{"compound": "Y2Mg3Ru2", "space_group": "C2/m", "method": "r2SCAN", "ε2 at 0.5 eV excluding the intraband (Drude) term": 48, "ε2 at 0.75 eV excluding the intraband (Drude) term": 49, "ε2 at 1 eV excluding the intraband (Drude) term": 41, "ε2 at 1.25 eV excluding the intraband (Drude) term": 33, "ε2 at 1.5 eV excluding the intraband (Drude) term": 27, "ε2 at 2 eV excluding the intraband (Drude) term": 20}